Simulation summary

1. L12 TiCo3 in Pm-3m: DFT-r2SCAN compression modulus 201 GPa
2. TaRuB in Pmma: DFT-r2SCAN average volume per atom 12.1 A^3/atom
3. Ga8Se in I4/mmm: DFT-r2SCAN total magnetic moment per atom 0.00 μB per atom
4. CaIr2GaSi(100) surface in P4/nmm: DFT-r2SCAN WF 4.08 eV
5. Pb2In3Br7(100) surface in Cmc2_1: DFT-r2SCAN valence band maximum below the vacuum level 5.89 eV
6. HfTa3C4 in Pm-3m: DFT-r2SCAN shear modulus of elasticity 229 GPa, Young's modulus of elasticity 553 GPa
7. Tl3AsSe4 in Pnma: DFT-r2SCAN compression modulus 17 GPa
8. KMgBO3 in P2_13: r²SCANh, of the electrons alone, at long wavelengths linear birefringence 0.000, refraction index 1.527
9. CuGa3As2Te2 in P-4m2: DFT-HSE06 calculated band gap Eg 0.84 eV
10. Sr3Ge2O7 in I4/mmm: DFT-r2SCAN compression modulus 152 GPa
11. MnBe3 in P4/mmm: DFT-r2SCAN E_f -0.11 eV per atom
12. ordered MgTe0.8S0.2 in I-4, temperature: 900, bands: hse06, carriers: electrons, doping: 19: AMSET without the carriers' screening of phonons (r²SCAN's bands fitted to HSE06's, with spin-orbit coupling) S (AMSET, ne = 10¹⁹ cm⁻³, T = 900 K) -291 μV K⁻¹, (S²σ)_max (n-type, T = 900 K, AMSET) 8.6 μW/(cm K²), maximum n-type power factor along the best axis at 900 K (AMSET) 9.5 μW/(cm K²), ratio of the maximum n-type power factor along the best axis to the worst-axis power factor at the same carrier concentration (AMSET, 900 K) 1.2, ZT at optimal n-type doping (T = 900 K, assumed κL) 0.46
13. V3Ni in Pm-3n, (321) surface: DFT-r2SCAN surface formation energy 2.84 J/m2
14. CuPdF4 in C2/m, gap: G0W0, wavelength: 193, period: 100, width: 30, height: 150: Meep, on r²SCAN with the gap of VASP's G0W0@r²SCAN wire-grid PER at 193 nm 3.6 dB, wire-grid transmission for the passed polarisation at 193 nm 73 %
15. NbSiO4 in I41/amd: DFT-HSE06 average volume per atom 10.6 A^3/atom
16. Ba2Y2Zn8O13 in Cm: DFT-HSE06 calculated Eg (direct) 3.21 eV, calculated Eg (with SOC) 3.21 eV